Simulation summary

HSE06 hybrid DFT run on β-Si3N4 (P63/m), C on N's site, charge 0, spin 1/2, on the N site with 3 Si at a mean 1.73 Å, about C3h symmetry, nucleus: N with 3 Si at 1.73 Å, 2.85 Å from the atom with the most spin, mean of 3 alike finished: ¹⁴N HFC principal value Aii (lowest in magnitude) = -0.80 MHz, ¹⁴N A-tensor eigenvalue of intermediate magnitude = -0.87 MHz, A(¹⁴N) principal value (largest in magnitude) = -1.10 MHz, core-polarization correction to the ¹⁴N Fermi-contact hyperfine coupling = 0.04 MHz